{"compound": "clean AlN(10-10) with adsorbed H2S", "system": "coverage 1.08 per nm², reacted: split into SH (on Al) and H (on N), 1 S-H bond opened", "method": "r2SCAN+rVV10", "shortest bond from adsorbate S to surface Al [Å]": 2.24, "shortest bond from adsorbate H to surface N [Å]": 1.02}
{"compound": "a-SiO2 (4.1 OH/nm²)", "system": "O atom (in C3H7AlO; bonded to C and Al; accepting an H bond from O) of the adsorbed product of the step O-H* + O-AlMe(OiPr)* → (O)2Al(OiPr)* + CH4 (earlier: AlMe2(OiPr) monomer binds at O-H and loses Me as CH4), surface coverage 0.69 nm⁻²", "method": "HSE06 ΔSCF on r2SCAN+rVV10 geometries", "remark": "its lab check passed, but had no case like this; one small patch, and a learned potential made the glass; the surface is metastable, as it has a lower form; the product may have lower forms", "core-level O 1s binding energy (from the vacuum level of the adsorbate-free surface, calibrated to one measured line) [eV]": 537.48, "core-level O 1s binding-energy shift (relative to the substrate's own line) [eV]": -0.69}
{"compound": "pair of neutral H and Ne atoms in vacuum", "system": "best candidate found for the electronic ground state", "method": "scalar-relativistic r2SCAN", "highest occupied orbital energy (1.2 Å apart) [eV]": -5.01, "highest occupied orbital energy (1.3 Å apart) [eV]": -5.57, "highest occupied orbital energy (1.4 Å apart) [eV]": -6.07, "highest occupied orbital energy (1.5 Å apart) [eV]": -6.50, "highest occupied orbital energy (1.6 Å apart) [eV]": -6.85, "highest occupied orbital energy (1.8 Å apart) [eV]": -7.36}
{"compound": "amorphous InGaZnO4 with a low mass density of 5.24 g cm⁻³", "system": "Ga atom (bonded to 4 O at 1.83 to 1.90 Å), pristine, quenched model 8", "method": "r²SCAN", "remark": "such values missed their lab check; a learned potential made the glass; the sign means little, as η is near 1", "quadrupole coupling C_Q of ⁷¹Ga [MHz]": -13.9, "field-gradient asymmetry η": 0.93}
{"compound": "gaseous C4H2⁻", "system": "doublet, anion of: butadiyne", "method": "ωB97X-D3(BJ)", "remark": "the ion is at best metastable", "zero-point energy [eV]": 0.911, "lowest harmonic wavenumber [cm-1]": 248, "highest harmonic wavenumber [cm-1]": 3157}
{"compound": "dimerized Si(100) (2×1) with a monolayer of H, one on each dimer atom", "system": "surface Si atom (bonded to 4 Si; 1.2 Å below the surface's top heavy atom; one of 8 alike)", "method": "r2SCAN ΔSCF on r2SCAN+rVV10 geometries", "core-level Si 2p3/2 binding energy (from the vacuum level, calibrated to one measured line) [eV]": 103.87, "core-level Si 2p3/2 binding-energy shift (relative to the substrate's own line) [eV]": 0.02, "initial-state part of the Si 2p3/2 shift (relative to the substrate's own line) [eV]": -0.06, "final-state (screening) part of the Si 2p3/2 shift (relative to the substrate's own line) [eV]": 0.08}
{"compound": "the reaction Al(C2H5)2Br* → Al(C2H5)2* + Br* on Al-terminated γ-TiAl(110)", "method": "harmonic transition-state theory on optB88-vdW//rev-vdW-DF2", "remark": "the same calculation in rev-vdW-DF2 missed its lab check on barriers; a reactant or product has no intact minimum; further bonds break past the saddle", "log10 of the forward rate constant in s⁻¹ (200 °C)": 11.3, "log10 of the forward rate constant in s⁻¹ (300 °C)": 11.5, "log10 of the forward rate constant in s⁻¹ (400 °C)": 11.7, "log10 of the reaction probability per collision from the gas (300 °C)": 0.0}
{"compound": "bare W(110) surface", "system": "reaction Mo(PhEt)2 → C16H19Mo* + H* (by C-H scission; Mo(PhEt)2 = bis(ethylbenzene)molybdenum) at a full inhibitor layer of butanal (bound by butanal → C4H7O* + ½ H2; 4.0 per nm²), less one molecule per cell,, at a gas pressure of 10 Pa, in a 1.48 nm² simulation cell", "method": "transition-state theory on r2SCAN+rVV10", "remark": "not checked against measurements; with estimated vibrations", "Arrhenius activation energy of the reaction from the adsorbed state (250 °C) [eV]": 0.38, "log10 of the prefactor of the reaction from the adsorbed state in s⁻¹ (250 °C)": 11.6, "log10 of the rate constant of the reaction from the adsorbed state in s⁻¹ (250 °C)": 8.0, "log10 of the reverse rate constant in s⁻¹ (250 °C)": 3.2, "log10 of the reaction probability per collision (250 °C)": -0.8}
{"compound": "reaction Ti(N(CH3)2)2(HCl)(NH)* → Ti(N(CH3)2)2(NH)* + HCl* on N/Ti-terminated TiN(100)", "method": "rev-vdW-DF2", "remark": "this method missed its lab check; only an estimate, as no saddle converged; a reactant or product has no intact minimum; further bonds break past the saddle", "activation barrier from the adsorbed reactant [eV]": 0.23}
{"compound": "Ir(111)-(2×2) with 0.25 ML of O in fcc sites", "system": "Xe atom (bonded to Ir of the surface) of reacted XeF2 (split into Xe (on Ir) and 2 × F (on Ir)), surface coverage 0.98 nm⁻²", "method": "r2SCAN+rVV10", "remark": "other products may be lower", "bond length Xe-Ir (to the surface) [Å]": 3.05, "height above the adsorbate-free surface's top heavy atom [Å]": 1.8}
{"compound": "amorphous Si3N4 with 4.3×10¹⁴ cm⁻² NH2 and 4.3×10¹⁴ cm⁻² NH", "system": "reaction N-H* + Ru(PhEt)(Et-chd) → N-Ru(Et-chd)(PhEt·H)* (Ru(PhEt)(Et-chd) = (1-ethyl-1,4-cyclohexadiene)(ethylbenzene)ruthenium) at a full inhibitor layer of acetic acid (bound by AcOH + NH2* → C2H3O2* + NH3; 4.3 per nm²), slab cell with a surface area of 1.16 nm²", "method": "HSE06-D3(BJ)//r2SCAN+rVV10", "remark": "not checked against measurements; its edge-sharing tetrahedra may be unusually reactive; one patch of a glass that a learned potential made; the slab has a lower form", "transition-state energy (relative to the separated reactants) [eV]": 2.61, "shift of the transition-state energy by the inhibitor (inhibited less uninhibited surface, each at its best site) [eV]": 1.64, "reaction energy (from the separated reactants to the adsorbed products) [eV]": 2.16}
{"compound": "electron-impact fragmentation of SiH(NH2) gas into the positive ion SiH⁺ and the negative ion NH2⁻", "method": "PBE0-D3(BJ)//ωB97X-D3(BJ)", "remark": "not checked against measurements", "thermochemical threshold energy at 0 K [eV]": 11.94}
{"compound": "aqueous oxidation of the Si-H bond of Si-H at a corner of a ten-atom cage cut from silicon and capped with H, as on a (111) face (a cluster model of silicon) by H2O2", "system": "stepwise oxidation mechanism, 3 additional explicit waters, etchant concentration 1 mol/L", "method": "ωB97M-V/C-PCM//B3LYP-D4", "remark": "this method missed its lab check", "Gibbs energy barrier at 25 °C (largest rise from the reactants or any minimum reached first) [kJ/mol]": 150.4, "log10 of the Eyring rate per bond in s⁻¹ (25 °C, 1 mol/L of etchant)": -13.6}
{"compound": "orthorhombic titanium disilicide (TiSi2)", "space_group": "Fddd", "system": "C54 phase, b < a < c, (001)[100] shear, all other stress components relaxed", "method": "PBEsol", "remark": "the same calculation in r2SCAN missed its lab check", "ideal shear strength (first peak of the true stress) [GPa]": 15.4}
{"compound": "elementary step Ni(CH2CHCH2)2(ads) + H(ads) → Ni(CH2CHCH2)(ads) + CH3CHCH2(ads) on the Si-terminated (111) surface of NiSi2", "method": "rev-vdW-DF2", "remark": "the saddle is only one stage's, and another may be higher; DFT didn't follow the whole path", "Ni-C distance in the transition state (breaking bond) [Å]": 2.75, "C-H distance in the transition state (forming bond) [Å]": 1.10, "magnitude of the transition state's imaginary frequency (rigid slab) [cm-1]": 139, "net Bader charge on the adsorbate in the transition state [e]": -0.95, "zero-point correction to the forward barrier [eV]": 0.05}
{"compound": "gas-phase ion-pair formation e⁻ + Si(NH2)(OMe)2 → Si(NH2)(OMe)⁺ + OCH3⁻ + e⁻", "method": "r2SCAN-D4//ωB97X-D3(BJ)", "remark": "not checked against measurements", "thermochemical threshold energy at 0 K [eV]": 9.53}
{"compound": "bare Ru(0001) surface", "system": "band of the umbrella of CH3 bonded to Ru and Si (2 modes per cell) at the reacting site before the step Cl* + SiMe3* → SiMe3Cl (earlier: SiMe3Cl dissociates at its bond to Cl), A_cell = 1.0 nm²", "method": "r2SCAN+rVV10", "remark": "not checked against measurements", "infrared intensity (per cell, field normal to the surface) [km/mol]": 0.8}
{"compound": "substrate-free HfO2 film 6 cation layers thick, cut parallel to the (001) plane of the antipolar Pbca crystal", "system": "indices referred to a 10.0 × 5.2 × 5.0 Å cell, in-plane lattice parameters optimized, as-cut areas used, clean surfaces", "method": "r2SCAN+rVV10", "remark": "not checked against measurements", "surface energy (mean of both faces) [J/m2]": 2.2, "energy relative to the bulk monoclinic (P21/c) phase [meV per cation]": 619.4, "energy of the crystal that it was cut from relative to the bulk monoclinic (P21/c) phase [meV per cation]": 24.0, "magnitude of the difference between its faces' vacuum levels [eV]": 0.00}
{"compound": "the reaction Cu(dmap)2* → Cu(dmap)* + dmap* on Al-terminated θ-CuAl2(001)", "system": "dmap: 1-dimethylamino-2-propoxide", "method": "rev-vdW-DF2", "remark": "this method puts whole depositions too far uphill", "reaction energy (each species adsorbed separately) [eV]": -1.23}
{"compound": "elementary step C2H5* → CH3* + CH2* on CoSi(100) with mixed Co/Si termination", "method": "RPBE//rev-vdW-DF2", "remark": "not checked against measurements", "reaction energy (each species adsorbed separately) [eV]": 0.32}
{"compound": "amorphous In-Zn oxide (In:Zn = 1:2)", "system": "H atom (neighbours Zn at 1.83 Å (which has 3 O), In at 1.95 Å (4 O), In at 2.16 Å (5 O); nearest O at 2.72 and 2.75 Å) at an O vacancy holding one H (charge +1; as H on metal; the missing O was bonded to 2 In and 2 Zn; nearest metals Zn at 1.9 Å, In at 2.1 Å, In at 2.3 Å, Zn at 2.9 Å and Zn at 3.5 Å)", "method": "r²SCAN", "remark": "such values missed their lab check, which had only other elements; a learned potential made the glass; the sign means little, as η is near 1", "quadrupole coupling C_Q of ²H [MHz]": 0.033, "field-gradient asymmetry η": 0.90}
{"compound": "alpha-alumina", "system": "C on the O site, charge -1, spin 1/2, about C2 symmetry, nucleus: O with 4 Al at 1.84 to 1.99 Å, 2.79 Å from the atom with the most spin, mean of 2 alike", "method": "HSE06", "principal ¹⁷O hyperfine value (smallest in size) [MHz]": -1.73, "principal ¹⁷O hyperfine value (middle in size) [MHz]": -1.78, "principal ¹⁷O hyperfine value (largest in size) [MHz]": -7.13, "core-polarization part of the isotropic ¹⁷O hyperfine coupling [MHz]": 1.13}
{"compound": "amorphous 4:1:1 indium-gallium-zinc oxide", "system": "O atom (bonded to 2 In, 1 Ga and 1 Zn; 3.08 Å from the defect) at an O vacancy holding one H (charge -1; as H on metal; the missing O was bonded to 4 In; nearest metals Ga at 1.7 Å, In at 1.7 Å, In at 1.8 Å, In at 3.2 Å and Zn at 3.6 Å)", "method": "HSE06 on r2SCAN geometries", "remark": "such values missed their lab check; a learned potential made the glass; it may ionize in a larger cell; metals trap two of the electrons, and in HSE06 such forms are almost never as stable as charge +1; the sign means little, as η is near 1", "quadrupole coupling C_Q of ¹⁷O [MHz]": 1.31}
{"compound": "amorphous 5:1:6 indium-gallium-zinc oxide", "system": "Zn atom (bonded to 4 O at 1.90 to 2.42 Å), pristine, quenched model 3", "method": "LAK on r2SCAN geometries", "remark": "such values missed their lab check; a learned potential made the glass", "quadrupole coupling C_Q of ⁶⁷Zn [MHz]": 43.3}